Calculated properties

r2SCAN+DMFT at 600 K with a fixed double counting, paramagnetic, with an assumed rate for phonons run on cubic LiFe3Te4 [P-43m, cubic], double counting: fixed, bands: r2scan, kelvin: 600 finished: DMFT-calculated specific electrical resistance at 600 K = 446 uOhm cm, thermopower S (DMFT, PM phase, 600 K) = -7 μV/K